Calculated properties

DFT-r2SCAN predicts that the S_O–Sn_Si center in α-quartz SiO2 (spin magnetic moments of 0 and 1 μB in charge states 0 and -1, respectively) (remark: such values missed their lab check) has a Franck–Condon shift dFC in charge state 0, from the geometry of charge state -1 of 1.76 eV and a Franck–Condon shift dFC in charge state -1, from the geometry of charge state 0 of 1.62 eV. DFT-PBEsol predicts that monoclinic (P21/c) HfO2 with Si on 6.25% of the cation sites and Ti on 6.25% of the cation sites (stress-free, one quasi-random Hf28Si2Ti2O64 cell) (remark: not checked against measurements; a more distorted form of the stress-free monoclinic phase is lower) has a one third of the trace of the optical dielectric tensor of 5.03. rev-vdW-DF2 predicts that Al(N(CH3)2)(Cp)* → Al(Cp)* + N(CH3)2* on Al/Ru-terminated RuAl(110) (remark: this method puts whole depositions too far uphill; an adsorbate's ring lies on the surface, and has nearly left its metal) has a ΔrE for separately adsorbed species of 0.60 eV. DD-r2SCAN predicts that the Al_Y–Al_Y center in cubic Y2O3 (ground-state configuration in each charge state) (remark: not checked against measurements) has a (−/0) charge transition level above the VBM of 5.97 eV, a rate of change with pressure of ET − EV for the (0/-1) level of 36 meV/GPa and a pressure derivative of the (0/-1) level depth below the conduction-band minimum of -7 meV/GPa. ωB97X-D3(BJ) predicts that the gas-phase ligand exchange Sc(Me-amd)Cp2 + SiH2Cl2 → ScCp2Cl + SiH2ClN(C(CH3)(NCH3))(CH3) (Me-amd: N,N'-dimethylacetamidinate) has an entropy of reaction at 298 K and 1 bar of 11.8 J/(mol K) and a vibrational zero-point term in ΔrH of 4.5 kJ mol⁻¹. r2SCAN on HSE06 geometries predicts that the Ga_Zr–N_O center in monoclinic ZrO2 (charge +1, spin 1/2, on the O site with 3 Zr at a mean 2.09 Å, about C1 symmetry, nucleus: Ga with 4 O at 1.85 to 2.17 Å and 1 N at 1.93 Å, part of the defect, 1.93 Å from the atom with the most spin) (remark: this charge is never the stable one; the isotropic part lacks core polarization; in a test radical the isotropic part was over 25% off the all-electron value) has a gallium-69 contact hyperfine constant of -124 MHz and a b(⁶⁹Ga) (axial hf term, A∥ = a + 2b) of 2.41 MHz. LAK on r2SCAN geometries predicts that an In atom (bonded to 5 O; 2.84 Å from the defect) at an O vacancy holding two H (charge +2; as one H on metal and a hydroxyl; the missing O was bonded to 2 In and 2 Zn; nearest metals In at 2.1 Å, In at 2.1 Å, Zn at 2.2 Å, Zn at 2.5 Å and Ga at 3.4 Å) in amorphous InGaZnO4 cooled from the melt at 3 K/ps (remark: such values missed their lab check, which had only other elements; a learned potential made the glass) has a ¹¹⁵In nuclear quadrupole coupling constant (C_Q) of 261 MHz. ωB97M-V/C-PCM//B3LYP-D4 predicts that Si-Si bond cleavage in SiF3-SiH2F (a cluster model of silicon) by F⁻ in aqueous solution (plus 3 explicit H2O, etchant conc. 1 M, proceeding associatively) (remark: this method missed its lab check; rough, as its top isn't a saddle) has an effective activation Gibbs energy at 25 °C (maximum rise above the lowest preceding minimum, reactants included) of 78.2 kJ mol⁻¹ and a log10 of the pseudo-first-order Eyring rate constant per bond in s⁻¹ at 25 °C and 1 mol/L etchant of -0.9.